DFT results

Formula  Theory  Remark  log10 k_fwd (s⁻¹) at 200 °C  log10 k_fwd (s⁻¹) at 300 °C  log10 k_fwd (s⁻¹) at 400 °C  log10(k_rev/s⁻¹) at 300 °C, per site at unit coverages
breakdown of CH₃C(C)C(C)(CH₃)O already adsorbed on ruthenium (0001) into CH₃C(C)C(CH₃)O* and adsorbed C  harmonic transition-state theory on RPBE//rev-vdW-DF2  -  6.0  7.4  8.3  -0.3
reaction Mo((CH3)3CN)2(CH3NCH2)(N(CH3)2)* → Mo((CH3)3CN)2(N(CH3)2)* + CH3NCH2* on Mo(110)  harmonic transition-state theory on RPBE//rev-vdW-DF2  the barrier may be too low, as DFT didn't follow the whole path  5.1  6.4  7.3  0.0